crystal; symmetry; system; functional; remark; result
PtCu2Al; C2/m; (010) surface, 4.2 Å film; HSE06 hybrid DFT; -; theoretical bandgap 0.00 eV
Ga2In5Te5Se2; Cm, monoclinic; Al(In) (site 4 of 5), on 1 of 15 sublattice sites; DFT (PBEsol); -; substitutional energy -0.05 eV
Al6Rh6Si2Ge; R-3, rhombohedral; -; PET-MAD-S 1.6 (machine-learned potential); -; "shear modulus (VRH average) 72.69 GPa; Young's modulus (Voigt–Reuss–Hill average) 190.5 GPa; highest Γ-point phonon frequency of the simulation cell 372.9 cm-1; enthalpy of mixing ΔH_mix from the P-3m1 end members Rh2Al2Si and Rh2Al2Ge 1.536 meV/atom; ν_VRH 0.310; aggregate compressional wave velocity VP 6.262 km s⁻¹"
MgSc2HfO6; R3; neutral Sc interstitial, 40-atom cell, from the pure elements; OFR2; doubtful: it includes the strain energy of another functional's geometry; E_f 3.09 eV
BiLa4As2Se; P2/m, monoclinic; As(Se) (q = 0), 32 atoms per supercell; OFR2; -; average DOS within approximately ±0.4 eV of the Fermi level 0.296 states/eV per atom
Cd4SSe3; Pm, monoclinic; S(i) (q = 0), 32-atom supercell, elemental reference states; mBEEF; doubtful: it includes the strain energy of another functional's geometry; E_f 1.66 eV
NbCr2Mn3Ru6; C2/m; -; DFT-LDA; doubtful: it includes the strain energy of another functional's geometry; enthalpy of mixing ΔH_mix from the P4/mmm end members NbMnRu2 and CrMnRu2 17.37 meV/atom
AlAgNiTi3; I4/mmm, tetragonal; -; r2SCAN+rVV10; -; average DOS within approximately ±0.4 eV of the Fermi level 0.974 states/eV per atom